Q: What does DFT (PBE) give for Os₂BSb (P2₁, #4)?
A: The Os-site bond distance averaged over the first neighbor shell is 2.193 Å.